The band of the wag of SiH2 bonded to two Si (mixed with the twist of SiH2 bonded to two Si; one mode per cell) at the reacting site after the step Si2H6(g) → Si2H5* + H* (at the two atoms of one dimer (bare Si and bare Si)) on otherwise H-terminated Si(001)-2×1 (2.4 nm² cell) was studied in PBEsol (remark: not checked against measurements; the product may have lower forms), where its IR intensity per cell with the field normal to the surface equals 35 km/mol. Within PBEsol, the band of the Si-O stretch of OH bonded to Hf and Si (mixed with the motion of the slab's own bonds; one mode per cell) at the reacting site before the step O-H* + (O)2HfCl2* → (O)3HfCl* + HCl (earlier: HfCl4 binds at O-H and loses Cl as HCl, then the grafted group loses Cl as HCl to another O-H) on a-SiO2 surface at a coverage of 4.1 OH/nm² (1.5 nm² cell) (remark: not checked against measurements; one small patch, and a learned potential made the glass; rough, from few k-points) is found to have a per-cell infrared absorption intensity summed over x and y in the surface plane of 350 km/mol. Within rev-vdW-DF2, the band of the rock of CH3 bonded to C (mixed with the rock of CH3 bonded to N; rock of CH2 bonded to C and N; the highest in wavenumber of 4 such; 2 modes per cell) at the reacting site after the step Hf(NEtMe)4 → Hf(NEtMe)3* + NEtMe* on β-Si3N4(0001) with no adsorbed species (1.5 nm² cell) (remark: not checked against measurements; the product may have lower forms) is found to have an IR intensity per cell with the field normal to the surface of 5.5 km/mol. Within PBEsol, the band of the O-H stretch of OH bonded to two Al (the 3rd highest in wavenumber of 3 such; one mode per cell) on a-Al2O3 surface at a coverage of 7.2 OH/nm² (1.1 nm² cell) (remark: not checked against measurements; one small patch, and a learned potential made the glass; rough, from few k-points) is found to have a per-cell infrared absorption intensity summed over x and y in the surface plane of 130 km/mol. The band of the antisymmetric C-H stretch of CH3 bonded to C (2 modes per cell) at the reacting site after the step OH* + EtSH → SEt* + H2O on hydroxylated monoclinic HfO2(-111) with terminal and bridging OH densities of 2.3 and 2.3 nm⁻² respectively (1.3 nm² cell) was studied in rev-vdW-DF2 (remark: not checked against measurements; the product may have lower forms), where its IR intensity per cell with the field normal to the surface equals 26 km/mol.